Computed values

| formula | symmetry | system | functional | remark | result |
|---|---|---|---|---|---|
| HfSn2S5Se | P3m1, #156 | neutral Sn interstitial (Sn_{i}), vs. pure elements, 36 atoms/cell | PBE+D3(BJ) | doubtful | formation energy E_f 0.3 eV |
| SrCaCd4Sb4 | P-3m1, #164 | - | GGA-PBE | doubtful: it includes the strain energy of another functional's geometry | energy relative to the composition-weighted average of SrCd2Sb2 and CaCd2Sb2 in their P-3m1 forms 1.005 meV per atom |
| Ni3SnPbS2 | R-3m, #166 | - | GGA-PBE | doubtful: differences from other cells or methods may come from unequal k-meshes, smearings or other settings | maximum phonon frequency at Γ (simulation cell) 359.3 cm⁻¹ |
| (100)-oriented Pb2SnSe3 surface | Immm, #71 | 6.4 Å slab | r²SCAN | - | average nearest-neighbor distance 2.899 angstrom; slab thickness d between the centres of the outermost atoms 4.235 angstrom; shortest interatomic contact 2.765 angstrom |